DFT results

Formula & Symmetry & Theory & Remark & Energy of mixing from PbHgS2 and PbHgSe2 in the P3m1 structure [meV/atom] \\
\hline
PbHgSeS & Pm, No. 6 & MS-PBEl & doubtful: it includes the strain energy of another functional's geometry & 3.946 \\